Computed values

* Pb2MgZnSe4 (Pm): DFT-PBEsol calculated bandgap energy 1.17 eV
* YRu4Si6 (I-42m): vdW-DF-cx density of states within about 0.4 eV of the Fermi energy 0.371 states/eV per atom
* MgMn4Ga3 (R-3m): PET-OMat-S (machine-learned potential) atomic volume 14.0 Å3/atom
* Fe5CoNi (Cm), -4.5% biaxial strain in the (100) plane: WC magnetic moment 2.18 Bohr magnetons per atom